Computed values

* α-cristobalite SiO2(101) with 2.4 –OSiMe3 and 2.4 OH per square nanometre, reaction O-H* + ZnEt2 → O-ZnEt* + C2H6 (first ligand exchange), in-plane supercell area of 1.63 nm²: transition-state theory on rev-vdW-DF2//r2SCAN+rVV10 (remark: r2SCAN+rVV10 missed its lab check on barriers) lg(r/s⁻¹) per vacant site for reaction from the gas phase at 100 °C and 1 Torr -4.0, lg(r/s⁻¹) per vacant site for reaction from the gas phase at 200 °C and 1 Torr -3.3, lg(r/s⁻¹) per vacant site for reaction from the gas phase at 300 °C and 1 Torr -2.9, lg(r/s⁻¹) per vacant site for reaction from the gas phase at 400 °C and 1 Torr -2.5, base-10 logarithm of the forward reaction rate constant (s⁻¹) from the adsorbed complex at 100 °C 1.6, base-10 logarithm of the forward reaction rate constant (s⁻¹) from the adsorbed complex at 200 °C 3.8
* Ge(100)-(2×1)-H with singly H-terminated dimer atoms, reaction Ge-H* + ZrCl4 → Ge-Cl* + ZrHCl3 (ligand's swap with surface hydrogen), A = 1.28 nm² per surface cell: transition-state theory on HSE06-D3(BJ)//r2SCAN+rVV10 (remark: not checked against measurements; the products lie above the transition state) log rate (base 10, s⁻¹ per free site) with the gas at 1 Torr as the initial state, at 100 °C -5.1, log rate (base 10, s⁻¹ per free site) with the gas at 1 Torr as the initial state, at 200 °C -3.8, log rate (base 10, s⁻¹ per free site) with the gas at 1 Torr as the initial state, at 300 °C -3.0, log rate (base 10, s⁻¹ per free site) with the gas at 1 Torr as the initial state, at 400 °C -2.3, log10 of the surface reaction rate constant in s⁻¹, starting from the adsorbed state, at 100 °C -3.9, log10 of the surface reaction rate constant in s⁻¹, starting from the adsorbed state, at 200 °C -0.4
* bare silicon (001) wafer surface, 2×1 reconstructed, reaction Si4H10(g) → Si2H5* + Si2H5* (dissociative adsorption; the two halves go to the two atoms of one dimer) at whichever two nearby dimer atoms give the lowest path (bare Si and bare Si), A = 2.36 nm² per surface cell: transition-state theory on r2SCAN+rVV10 (remark: this method missed its lab check on barriers) log rate (base 10, s⁻¹ per free site) with the gas at 1 Torr as the initial state, at 400 °C 3.0, log rate (base 10, s⁻¹ per free site) with the gas at 1 Torr as the initial state, at 600 °C 2.1, log rate (base 10, s⁻¹ per free site) with the gas at 1 Torr as the initial state, at 800 °C 1.6, log rate (base 10, s⁻¹ per free site) with the gas at 1 Torr as the initial state, at 1000 °C 1.3, log10 of the surface reaction rate constant in s⁻¹, starting from the adsorbed state, at 400 °C 9.4, log10 of the surface reaction rate constant in s⁻¹, starting from the adsorbed state, at 600 °C 10.1